{"formula": "Zr diffusion along the coincidence interface of Ir(111) with O-terminated α-quartz SiO2(0001)", "case": "matched at 13:4 surface cells, rotated by 13.9°, SiO2 strained by -0.4% and -0.4%", "xc": "r²SCAN", "remark": "this method missed its lab check; an idealized interface; metastable, as the host can rebuild around the defect; the defect probably lies lower away from the interface", "relative energy of the Zr interstitial or interstitialcy, referenced to the most stable Zr state there [eV]": 0.52}